Crystal  Space group  System  Method  Result  expt.
CoBeO2  Pna21  -  r2SCAN+U  crystallographic density Dx 4.58 g cm⁻³; energy above the lowest-energy combination of other phases 28 meV atom⁻¹  -
trilithium nitride  R3m  -  r2SCAN  crystallographic density Dx 1.69 g cm⁻³; energy above the lowest-energy combination of other phases 58 meV atom⁻¹; cohesive energy Ec 2.77 eV per atom  Li3N (phase not stated): density 1.27 g/cm³ (hexagonal)
Ru2LaC2  I4/mmm  -  r2SCAN  crystallographic density Dx 8.26 g cm⁻³; cohesive energy Ec 6.42 eV per atom; N(EF) 0.42 per eV per atom  -
CoFeMgY  Pmma  -  r2SCAN  crystallographic density Dx 5.06 g cm⁻³; energy above the lowest-energy combination of other phases 71 meV atom⁻¹; cohesive energy Ec 3.90 eV per atom; N(EF) 0.78 per eV per atom  -
Cr4Na3O8  R-3m  -  PBE  crystallographic density Dx 4.22 g cm⁻³; energy above the lowest-energy combination of other phases 68 meV atom⁻¹; cohesive energy Ec 4.84 eV per atom  -
PaInF6  Cmme  -  r2SCAN  crystallographic density Dx 5.38 g cm⁻³; energy above the lowest-energy combination of other phases 18 meV atom⁻¹; cohesive energy Ec 5.28 eV per atom  -
Sr2Mn3O8  C2/m  -  r2SCAN+U  crystallographic density Dx 4.77 g cm⁻³; energy above the lowest-energy combination of other phases 9 meV atom⁻¹  -
AlLi5Si2  P-6m2  -  PBE  crystallographic density Dx 1.48 g cm⁻³; energy above the lowest-energy combination of other phases 80 meV atom⁻¹; cohesive energy Ec 2.75 eV per atom; N(EF) 0.31 per eV per atom  -
Mn2(CO3)(SeO3)  P21/m  -  r2SCAN+U  crystallographic density Dx 4.26 g cm⁻³; energy above the lowest-energy combination of other phases 49 meV atom⁻¹  -
RhCoAs  Pnma  -  r2SCAN  crystallographic density Dx 10.13 g cm⁻³; energy above the lowest-energy combination of other phases 115 meV atom⁻¹; cohesive energy Ec 4.60 eV per atom; N(EF) 0.52 per eV per atom  -
LiMn3O4  Immm  -  r2SCAN  crystallographic density Dx 4.98 g cm⁻³; energy above the lowest-energy combination of other phases 23 meV atom⁻¹; cohesive energy Ec 4.86 eV per atom; N(EF) 0.15 per eV per atom  -
La2Co4Ge3Sb  P4mm  -  r2SCAN  crystallographic density Dx 7.79 g cm⁻³; energy above the lowest-energy combination of other phases 75 meV atom⁻¹; cohesive energy Ec 4.62 eV per atom; N(EF) 0.53 per eV per atom  -
VCs2AsO5  Pma2  -  r2SCAN  crystallographic density Dx 4.06 g cm⁻³; energy above the lowest-energy combination of other phases 31 meV atom⁻¹; cohesive energy Ec 4.69 eV per atom  -
BaCu2O4  Fmmm  -  r2SCAN  crystallographic density Dx 4.98 g cm⁻³; energy above the lowest-energy combination of other phases 5 meV atom⁻¹; cohesive energy Ec 4.47 eV per atom  -
TiMnBa2O6  R3m  -  r2SCAN  crystallographic density Dx 6.01 g cm⁻³; energy above the lowest-energy combination of other phases -8 meV atom⁻¹; cohesive energy Ec 5.93 eV per atom  -
Al3Ir4Fe  I41/amd  -  r2SCAN  crystallographic density Dx 13.96 g cm⁻³; energy above the lowest-energy combination of other phases 11 meV atom⁻¹; cohesive energy Ec 6.32 eV per atom; N(EF) 0.47 per eV per atom  -
GaV4Se8  R3m  -  PBE  crystallographic density Dx 5.65 g cm⁻³; cohesive energy Ec 4.20 eV per atom  -
CdCs3Br5  I4/mcm  -  r2SCAN  crystallographic density Dx 4.08 g cm⁻³; energy above the lowest-energy combination of other phases 3 meV atom⁻¹; cohesive energy Ec 2.82 eV per atom  -
PdMgTe  F-43m  -  r2SCAN+rVV10  crystallographic density Dx 6.75 g cm⁻³; cohesive energy Ec 3.66 eV per atom; N(EF) 0.03 per eV per atom  -
LiYNi4B4  C2  -  r2SCAN  crystallographic density Dx 5.48 g cm⁻³; energy above the lowest-energy combination of other phases 80 meV atom⁻¹; cohesive energy Ec 5.31 eV per atom; N(EF) 0.15 per eV per atom  -
ZrScN2  I41/amd  -  r2SCAN  crystallographic density Dx 5.83 g cm⁻³; cohesive energy Ec 6.93 eV per atom; N(EF) 0.242 per eV per atom  -
CuAgBaS2  I-4m2  -  r2SCAN  crystallographic density Dx 5.89 g cm⁻³; energy above the lowest-energy combination of other phases 92 meV atom⁻¹; cohesive energy Ec 3.96 eV per atom  -
TcFeBa2O6  P4/mmm  -  r2SCAN+U  crystallographic density Dx 6.69 g cm⁻³; N(EF) 0.479 per eV per atom  -
lutetium oxide fluoride  P4/nmm  -  PBE  crystallographic density Dx 8.54 g cm⁻³; energy above the lowest-energy combination of other phases 100 meV atom⁻¹; cohesive energy Ec 6.51 eV per atom  -
HgCuK2I5  Cc  -  r2SCAN+rVV10  crystallographic density Dx 4.64 g cm⁻³; energy above the lowest-energy combination of other phases 19 meV atom⁻¹; cohesive energy Ec 2.44 eV per atom  -
ThCoNi4  Amm2  -  r2SCAN  crystallographic density Dx 10.52 g cm⁻³; cohesive energy Ec 5.15 eV per atom; N(EF) 0.733 per eV per atom  -
HfCuRbS3  Cmcm  -  r2SCAN  crystallographic density Dx 5.24 g cm⁻³; energy above the lowest-energy combination of other phases -98 meV atom⁻¹; cohesive energy Ec 4.80 eV per atom  -
InCdS2Cl  P3m1  nonmagnetic calculation  rev-vdW-DF2  crystallographic density Dx 4.71 g cm⁻³  -
Na3SbTe4  I-43m  -  r2SCAN+rVV10  crystallographic density Dx 4.58 g cm⁻³; energy above the lowest-energy combination of other phases 58 meV atom⁻¹; cohesive energy Ec 2.66 eV per atom  -
FeMn2Ge2  Pmma  -  r2SCAN  crystallographic density Dx 7.14 g cm⁻³; cohesive energy Ec 3.88 eV per atom; N(EF) 0.493 per eV per atom  -
KSbTeO6  Imma  -  r2SCAN  crystallographic density Dx 4.88 g cm⁻³; energy above the lowest-energy combination of other phases -79 meV atom⁻¹; cohesive energy Ec 4.02 eV per atom  -
SiSCl2  C2/m  -  r2SCAN+D4  crystallographic density Dx 2.02 g cm⁻³; energy above the lowest-energy combination of other phases 16 meV atom⁻¹  SiSCl2 (phase not stated): density 2.04 g/cm³ (138 K, monoclinic, X-ray density)